Crystal  Space group  Case  Functional  Remark  Result
AlSb  F-43m  Au on Al's site at the Sb core of the 30° Shockley partial, Burgers vector 1/6⟨112⟩, line along ⟨110⟩, glide plane (111), core structure: glide set, with its core atoms paired along the line, one defect per 17.5 Å of line  HSE06 on r2SCAN geometries  not checked against measurements; includes the potential of a charged line, which depends on the cell  charge transition level ε(0/-1) at the dislocation core, relative to the bulk VBM 0.59 eV; charge transition level ε(-1/-2) at the dislocation core, relative to the bulk VBM 0.97 eV
silicon carbide  #186  substitutional Ni on the Si site at a pure-edge threading dislocation (b = a), 4H form, slip vector 1/3⟨11-20⟩ on (11̄00), line sense along [0001], best core structure found by energy, defect repeat distance along the line 10.1 Å  r²SCAN  not checked against measurements  charge transition level ε(0/-1) at the dislocation core, relative to the bulk VBM 0.98 eV; +1/0 charge-state transition energy in the bulk crystal, away from the dislocation, referenced to the bulk valence band edge 0.34 eV; 0/-1 charge-state transition energy in the bulk crystal, away from the dislocation, referenced to the bulk valence band edge 0.76 eV; -1/-2 charge-state transition energy in the bulk crystal, away from the dislocation, referenced to the bulk valence band edge 2.15 eV